First-principles data

B2GP-PLYP-D3(BJ)//ωB97X-D3(BJ) gives the gas-phase dissociative ionization e⁻ + SiF3(NiPr2) → SiF2(NiPr2)⁺ + F + 2 e⁻ (remark: not checked against measurements) a thermodynamic threshold (T = 0 K) of 13.71 eV. hybrid DFT (HSE06) predicts that one O adatom on unsupported puckered single-layer GeSe (remark: the same atoms are lower as another defect; one charge is never the lowest in HSE06 (negative U); such values missed their lab check) has an acceptor ionization energy (-1/0) of 1.45 eV, an acceptor level (-1/0) below Ec of 0.46 eV and a Fermi-level position of the 0/-1 charge-state transition, with the vacuum level as zero of -3.66 eV. HSE06 on r²SCAN geometries predicts that a Zn atom (bonded to 4 O; 3.64 Å from the defect) at an O vacancy holding two H (charge +2; as one H on metal and a hydroxyl; the missing O was bonded to 2 Ga and 1 Zn; nearest metals Ga at 1.8 Å, Zn at 1.9 Å, Ga at 2.0 Å, Ga at 3.2 Å and Ga at 3.4 Å) in a-In–Ga–Zn–O with cation ratio In:Ga:Zn = 1:1:4 (remark: such values missed their lab check; a learned potential made the glass) has a ⁶⁷Zn quadrupolar coupling constant C_Q of -19.1 MHz. harmonic transition-state theory on rev-vdW-DF2 gives cyclo[CH(O)CHCHCHCH]* → cyclo[CCHCH(O)CHCH]* + H* on W(110) (remark: this method missed its lab check on barriers) a log10(kf/s⁻¹) at 200 °C of 6.1, a log10(kf/s⁻¹) at 300 °C of 7.4, a log10(kf/s⁻¹) at 400 °C of 8.2 and a lg(k_rev/s⁻¹) at 300 °C, site-normalised, unit coverages of 4.7. r²SCAN+rVV10//rev-vdW-DF2 predicts that the elementary step CH2C(C)CH* → CH2CC* + CH* on Ru(0001) at an O precoverage of 3.9 nm⁻² (periodic surface cell of 1.02 square nanometres) (remark: the same calculation in rev-vdW-DF2 missed its lab check on clean surfaces' barriers) has an activation energy (Ea) relative to the adsorbed reactant state of 0.90 eV, an ETS − E(separately adsorbed products) of 1.20 eV and a transition-state energy relative to that on the clean surface, both referenced to the gas phase of 0.91 eV. hybrid DFT (HSE06) predicts that N on a lattice site paired with Si on a lattice site in cubic diamond (C) (minimum-energy configuration at every charge state) has a CTL (0/-1) referenced to the valence band edge, cell volume changed hydrostatically by -1.5% of 4.200 eV, a CTL (0/-1) referenced to the valence band edge, cell volume changed hydrostatically by +1.5% of 4.178 eV, a charge transition level ε(0/-1) relative to the VBM at -2% biaxial strain in the (001) plane, most favorable defect orientation of 3.693 eV, a charge transition level ε(0/-1) relative to the VBM at +2% biaxial strain in the (001) plane, most favorable defect orientation of 3.752 eV, a thermodynamic transition level (0/-1) relative to the valence band maximum, uniaxial stress along [110] giving -1% strain, energetically preferred orientation of 4.016 eV and a thermodynamic transition level (0/-1) relative to the valence band maximum, uniaxial stress along [110] giving +1% strain, energetically preferred orientation of 4.039 eV. optB88-vdW on rev-vdW-DF2 geometries predicts that an ordered monolayer of the thiol C12H26S (R-SH → RS* + H*, R = dodecyl, H* on a surface anion) on clean (10-10) facet of AlN (molecules packed at 2.59 per nm², 2 to a cell) (remark: this kind of calculation missed its lab check; such changes were mostly too negative) has a coating-induced work function change Δφ from the vacuum level shift under flat-band conditions of -0.69 eV. ωB97X-D3(BJ) predicts that gaseous In(EtCp)Me⁻ (singlet, rearranged, anion of: (ethylcyclopentadienyl)(methyl)indium) has a shortest indium–carbon distance of 2.303 angstrom. harmonic transition-state theory on r²SCAN+rVV10//rev-vdW-DF2 predicts that the reaction acac* → CH3C(CH)O* + CH3CO* on Mo(110) (acac: acetylacetonate) (remark: the same calculation in rev-vdW-DF2 missed its lab check on barriers) has a log10(kf/s⁻¹) at 200 °C of 8.5, a log10(kf/s⁻¹) at 300 °C of 9.3, a log10(kf/s⁻¹) at 400 °C of 9.8 and a lg(k_rev/s⁻¹) at 300 °C, site-normalised, unit coverages of 3.5. ωB97M-V//ωB97X-D3(BJ) predicts that the electron-attachment-induced fragmentation of vapor-phase ScCl2I into ScClI⁻ and neutral Cl (remark: not checked against measurements) has a thermodynamic threshold (T = 0 K) of 3.35 eV. PBEsol on HSE06 geometries predicts that Ga on Zn's site next to N on O's site in InGaZnO4 (P2/m) (Ga and Zn ordered in rows, charge +1, spin 1/2, on the O site with 2 Ga and 2 Zn at a mean 2.03 Å, about Cs symmetry, nucleus: O with 2 Ga at 1.89 to 2.17 Å and 2 Zn at 1.96 to 1.99 Å, 2.79 Å from the atom with the most spin, mean of 2 alike) (remark: the sign means little, as η is near 1) has an electric quadrupole interaction constant eQV_zz/h of O-17 of 2.59 MHz. r²SCAN+rVV10 gives the band of the antisymmetric deformation of CH3 bonded to N (12 modes per cell) at the reacting site after the step N-H* + Hf(NMe2)4 → N-Hf(NMe2)3* + HNMe2 on β-Si3N4(0001) with 6.0 NH2 and 6.0 NH per nm² (1.5 nm² cell) (remark: such values missed their lab check in r2SCAN+rVV10; the product may have lower forms) an intensity-weighted ⟨ν̃_harm⟩ of 1478 cm^-1 and a harmonic band position after H → D exchange of 1065 cm^-1. PBE0-D3(BJ)//ωB97X-D3(BJ) gives the gas-phase electron-impact dissociative ionization Au(N2) + e⁻ → N2⁺ + Au + 2e⁻ (remark: not checked against measurements) a thermodynamic threshold (T = 0 K) of 15.77 eV. r²SCAN+rVV10 predicts that the reaction La-O + NH3 → La-NH2 + H-O of one molecule with one La-O bond in glassy LaAlO3 (for one 2.28 Å La–O bond chosen for its low-energy transition state, attacked La coordinated by 6 O, leaving O by 3 La, La–O–La angles 103° and 114° to that bond) (remark: a learned potential made the glass; other bonds change too) has a ZPE(pre-reaction complex) − ZPE(free molecule) − ZPE(empty glass) of 0.17 eV. hybrid DFT (HSE06) predicts that interstitial F in rutile TiO2 (P42/mnm) (remark: a lower state may be missing; the guest may have taken a host atom's site; this method missed its lab check) has a highest stable charge state of 1 e. PBEsol at r²SCAN's lattice predicts that C on P's site in zinc-blende InP (F-43m) (charge -1, Td symmetry) has a mean C–In distance over 4 neighbors of the defect C atom in a 64-site cell with one k-point of 2.227 angstrom. HSE06 on r²SCAN geometries predicts that an O atom (bonded to 3 In and 1 Zn; 2.99 Å from the defect) at an O vacancy holding one H (charge -1; as H on metal; the missing O was bonded to 3 In; nearest metals Ga at 1.6 Å, In at 2.1 Å, In at 2.1 Å, In at 2.2 Å and In at 3.9 Å) in a-In–Ga–Zn–O with cation ratio In:Ga:Zn = 10:1:1 (remark: such values missed their lab check; a learned potential made the glass; it may ionize in a larger cell; metals trap two of the electrons, and in HSE06 such forms are almost never as stable as charge +1) has a ¹⁷O quadrupolar coupling constant C_Q of -1.93 MHz. HSE06 on r²SCAN geometries predicts that a Ga atom (neighbours O at 1.89, 1.91, 1.93 and 2.05 Å; nearest metal Ga at 2.86 Å; 1.9 Å from the defect) with the most spin in its sphere at an O vacancy holding one H (charge 0; as H on metal; the missing O was bonded to 3 In and 1 Zn; nearest metals In at 1.9 Å, Ga at 1.9 Å, In at 2.5 Å, In at 3.0 Å and Zn at 3.0 Å) in a-In–Ga–Zn–O with cation ratio In:Ga:Zn = 4:1:1 (remark: a learned potential made the glass; the structure isn't a minimum in HSE06; it may ionize in a larger cell; this form is never the stable one in HSE06) has a s contribution to the local spin moment in the PAW sphere of 0.060 electrons, a spin-up minus spin-down p occupancy of the atom's PAW sphere of 0.079 electrons and a d contribution to the atomic spin moment inside the PAW sphere of 0.011 electrons. RPBE + harmonic transition-state theory on rescaled r²SCAN geometries and vibrations predicts that diffusion of interstitial Cl in Al3Ru2 (I4/mmm) (in the (001) plane, along the fastest direction, HCl and H2 at 1 bar each, hypothetical dilute solid solution with no compound phases) (remark: not checked against measurements; reaching this path from the most stable site may cost more) has a log10 permeability in atoms/(m·s) at 100 °C of -75.2, a log10 permeability in atoms/(m·s) at 400 °C of -34.2 and a log10 permeability in atoms/(m·s) at 800 °C of -15.2. LAK ΔSCF on r²SCAN geometries predicts that an O atom (neighbours Ga at 1.85 Å (which has 4 O), Ga at 1.88 Å (3 O), Zn at 2.18 Å (5 O); 2.71 Å from the defect) at an O vacancy (charge 0; the missing O was bonded to 3 Ga; nearest metals Ga at 1.5 Å, Ga at 1.9 Å, Ga at 2.5 Å, Ga at 3.1 Å and Ga at 3.5 Å) in amorphous Ga-Zn oxide (Ga:Zn = 5:1) (remark: not checked against measurements; a learned potential made the glass) has an O 1s core-level binding energy shift relative to the O average in the defect-free film of -0.40 eV. r²SCAN on r²SCAN+rVV10 geometries gives one H2O molecule in organosilicate glass (SiCOH) with CH2 as a quarter of its bridges (modelled as Si32C16O48H32) (at one cell's bottleneck, in a ring of 8 Si, 2 C and 6 O atoms, centred 1.51 Å from the nearest atom of the undisturbed glass, closest contact H to O 1.78 Å) (remark: not checked against measurements; the glass is a bond-switching model) a percolation barrier for permeation through the glass, measured from the free gas of 0.19 eV and a bottleneck energy of the easiest diffusion path through the glass, relative to the most stable site of 0.54 eV. RPBE ΔSCF on r²SCAN+rVV10 geometries predicts that a surface Ru atom (bonded to 6 Al and 4 Ru, and to S of the adsorbate; 0.1 Å above the adsorbate-free surface's top heavy atom) beside reacted MeSH (split into CH3S (on Ru) and H (on Ru)) on bare (110) face of RuAl (1.00 nm⁻² coverage) (remark: its lab check passed, but had no case like this; other products may be lower) has a binding energy offset of the ruthenium 3d5/2 photoemission peak from the substrate's own peak of 0.30 eV. DFT (PBEsol) gives the Σ29 (423)[11-2] symmetric tilt grain boundary in bcc Ta (remark: not checked against measurements) a W_sep (work of separation) of 4.53 J m⁻². r²SCAN-D4/SMD//B3LYP-D4 with no outer waters gives the aqueous half-reaction [MoO2(OH)2(H2O)] + H⁺ + e⁻ ⇌ [MoO(OH)3(H2O)] (remark: the same calculation in ωB97M-V/SMD missed its lab check; the method's mean absolute error on like measurements is 0.26 V) a standard half-cell reduction potential versus SHE of -0.28 V. optB88-vdW//r²SCAN+rVV10 gives the reaction [CHO2]* + HfCp(NMe2)3 → NMe2* + [CHO2]Hf(C5H5)(NMe2)2* (HfCp(NMe2)3 = (cyclopentadienyl)tris(dimethylamido)hafnium) at a full inhibitor layer of HCOOH (bound by HCOOH + OH* → CHO2* + H2O; 6.7 per nm²), less one molecule per cell, on OH-terminated amorphous HfO2 (6.7 OH nm⁻²) (1.19 nm² periodic slab model) (remark: not checked against measurements; from a constrained structure, not a true saddle; one patch of a glass that a learned potential made; the top may be a constrained point on the way into the layer) a transition-state energy relative to the separated reactants of -0.64 eV. DLPNO-CCSD(T)/CBS//B3LYP-D4 plus ωB97M-V/SMD solvation predicts that the wet-etch step in which aqueous F⁻ breaks the Si-O bond of the SiO2 cluster model Si(OH)F2-OSiH3 (2 additional explicit water molecules, 1 M etchant, associative pathway, not the lowest path found) (remark: this method missed its lab check) has a maximum Gibbs energy rise from the reactants or any minimum to a later transition state at 25 °C of 87.7 kJ mol⁻¹. DFT (r2SCAN) gives Cl substituting for Si at the coincidence interface of B20 CoSi(001) with Ta-terminated WC-type TaN(0001) (1 solute per 1.54 nm², 8:21 surface unit cell match, twist angle 0°, TaN strain -0.5% and -1.5%) (remark: not checked against measurements; an idealized interface, with no sites tried inside the TaN; the host has moments that may be an artifact; the interface was relaxed in a higher electronic state; the conductor would break within itself first) a bulk-to-free-surface segregation energy of a substitutional solute, bulk CoSi to CoSi fracture surface (negative ⇒ segregation favoured) of -5.41 eV. optB88-vdW//r²SCAN+rVV10 predicts that the reaction BCl3 → BCl2* + Cl* on OH-terminated amorphous Al2O3 (7.2 OH nm⁻²) (1.11 nm² periodic slab model) (remark: r2SCAN+rVV10 missed its lab check on barriers; one patch of a glass that a learned potential made; other bonds change too; the slab has a lower form) has a transition-state energy relative to the separated reactants of -1.32 eV. LAK + Boltzmann transport with a constant mean free path gives cuprostibite (Cu2Sb) (r2SCAN-relaxed structure) (remark: not checked against measurements) a transverse ordinary magnetoresistance Δρ/ρ0 (three-axis mean, B × mean free path = 100 T·nm) of 1.1 %, a transverse ordinary magnetoresistance Δρ/ρ0 (three-axis mean, B × mean free path = 1000 T·nm) of 32 %, an orbital Δρ∥/ρ0 averaged over three axes at Bℓ = 100 T·nm of 0.43 % and an orbital Δρ∥/ρ0 averaged over three axes at Bℓ = 1000 T·nm of 12 %. PBE0-D3(BJ)/SMD//B3LYP-D4 gives the aqueous oxidation of the Ga-As bond of Ga(OH)2(H2O)-AsH2 (a cluster model of GaAs) by Br2 (3 further explicit waters, etchant at 1 mol/L, multistep oxidation) (remark: this method missed its lab check; no saddle was found, so a constrained structure stands in for it; includes the metal's uptake of water; the metal may hold too few waters) a Gibbs energy of the first transition state relative to the separated reactants (As-Br forms and Br-Br breaks, 25 °C) of 3.3 kJ/mol. r²SCAN+rVV10 predicts that single-layer HfS2 stacked on polar single-layer Ga2S3 with the α-In2Se3 structure (1x1 on 1x1, misfit strain in the polar layer, its P away from HfS2, 6-coordinate side at the interface) (remark: not checked against measurements) has an interlayer BE of 17.11 meV/Å², an interlayer separation measured between the facing planes of atoms of 3.050 angstrom, an out-of-plane electrostatic potential difference Δφ, vacuum above minus below of -1.544 V and a 2D electron density gained by HfS2 from the polar layer of -0.78 ×10¹² cm⁻². DFT (r2SCAN) gives ZrO2, tetragonal, S.G. P42/nmc, 3.12% of cation sites occupied by Si (stress-free, Zr31SiO64 SQS supercell, one configuration) (remark: the same calculation in r2SCAN+rVV10 missed its lab check) an energy above the polar orthorhombic phase (Pca2_1) of -14.7 meV per formula unit.